Calculated properties

Co2Pt (space group Cmcm), -2.4% axial strain in the [100] direction
functional: DFT-LDA
volume: 11.7 Å³/atom

CsPSr (space group P4/nmm)
functional: r2SCAN+D4
volume: 38.8 Å³/atom